Simulation summary

Hf5Ir3 in P63/mcm, no. 193, titanium on the hafnium site (8-fold site), 1 in 20 by DFT (r2SCAN) → lattice constant a 7.934 Å, lattice constant c 5.465 Å, mean distance from the doped site to its 8 nearest neighbours 2.732 Å, change in volume per atom -0.943 %
TiPdZnAl in F-43m, no. 216, (110)-oriented surface, 8.7 Å film by DFT-PBEsol (remark: doubtful) → work function 4.61 eV
U3WN8 in Pm-3m, no. 221 by DFT (r2SCAN) → mean electron mass 0.94 electron masses
CdZn3S2Te2 in P3m1, no. 156, (11-20)-oriented surface, 6.2 Å film by HISS+SOC → theoretical smallest direct gap 2.899 eV
MgCoF5 in C2/c, no. 15, neutral vacant fluorine site (site 3 of 3), 28-atom cell by r2SCAN0 (remark: not the ground state; doubtful) → theoretical widest gap near the Fermi level 1.486 eV
ordered Sn0.125Si0.375Ge0.5 in Fmm2, no. 42, bismuth on the tin site, 1 in 4 by DFT (LDA) → theoretical gap between filled and empty levels 0.000 eV
orthorhombic silver gallium selenide by hybrid DFT (HSE06) → hole mass (harmonic mean over directions) 0.323 m_e
Ca2PdAl3 in R-3m, no. 166, indium on the aluminum site, 1 in 12 by DFT (r2SCAN) → density of states within about 0.4 eV of the Fermi level 0.443 states/eV per atom